compound & symmetry & case & functional & remark & result \\
\hline
SrCaSn$_2$O$_6$ & Pmn2$_1$ & O-site N (NO) (site 4 of 4), 1 in 24 & SevenNet-l3i5 (machine-learned potential) & - & substitutional energy 4.98 eV \\
Zr$_2$TaSnSe$_8$ & Pm & - & HSE06+D3(BJ) & - & density of states within about 0.4 eV of the Fermi energy 0.182 states/eV per atom \\
Hf$_2$NbPd$_9$ & P4/mmm & neutral Hf vacancy (VHf), 24-atom cell & r2SCAN+SOC & - & density of states within about 0.4 eV of the Fermi energy 0.252 states/eV per atom \\
TiNb12Al3 & Pmmm & neutral Nb vacancy (site 2 of 5), 32-atom cell & r2SCAN meta-GGA & - & density of states within about 0.4 eV of the Fermi energy 0.979 states/eV per atom \\
Cs$_2$Cd$_2$OSe$_2$ & C2/m & (010) facet, 10.8 Å film & DFT (PBEsol) & - & E$_{surf}$ 0.39 J/m² \\
Ba2SH2 & P-3m1 & (11-20) surface, 8.9 Å film & HSE06 hybrid DFT & - & computed E$_{gap}$ 3.32 eV \\
ScTi$_7$Ni$_4$ & Cm & close pair & HSE06 hybrid DFT & doubtful: it includes the strain energy of another functional's geometry & defect pairing energy (negative when pairing is favourable) -0.188 eV \\
TiTaC & R3m & Ta-site Mo (MoTa) (site 1 of 2), 1 in 8 & r2SCAN+SOC & - & density of states within about 0.4 eV of the Fermi energy 0.626 states/eV per atom \\